Calculated properties

FeSi2 [P4/mmm] | r2SCAN | reflectivity (450 nm) 43 % | reflectivity (550 nm) 45 % | reflectivity (633 nm) 44 % | reflectivity (650 nm) 44 %
PdY [Pm-3m] | r2SCAN | reflectivity (450 nm) 34 % | reflectivity (550 nm) 48 % | reflectivity (633 nm) 61 % | reflectivity (650 nm) 61 %